First-principles data

VNi14Al (P4/mmm) | r²SCAN | plasma frequency: 3.22 eV | rms Fermi velocity: 1.98 ×10⁵ m/s | resistivity times mean free path: 13.1 ×10⁻¹⁶ Ω m² | lowest plasma frequency: 2.71 eV | highest plasma frequency: 3.44 eV | resistivity times mean free path along best axis: 12.3 ×10⁻¹⁶ Ω m²
Ni5SnB (P4/mmm) | r²SCAN | plasma frequency: 3.61 eV | rms Fermi velocity: 2.88 ×10⁵ m/s | resistivity times mean free path: 12.3 ×10⁻¹⁶ Ω m² | spin polarisation of current: -5 %
La2Ir3AuSi4 (P-4m2) | r²SCAN | plasma frequency: 4.16 eV | rms Fermi velocity: 5.00 ×10⁵ m/s | resistivity times mean free path: 14.8 ×10⁻¹⁶ Ω m² | lowest plasma frequency: 2.00 eV | highest plasma frequency: 4.89 eV | resistivity times mean free path along best axis: 10.7 ×10⁻¹⁶ Ω m²
tetragonal AgPt9Ta2 (P4/mmm, #123) | r²SCAN | plasma frequency: 3.07 eV | rms Fermi velocity: 3.66 ×10⁵ m/s | resistivity times mean free path: 21.3 ×10⁻¹⁶ Ω m² | lowest plasma frequency: 2.58 eV | highest plasma frequency: 3.29 eV | resistivity times mean free path along best axis: 19.3 ×10⁻¹⁶ Ω m²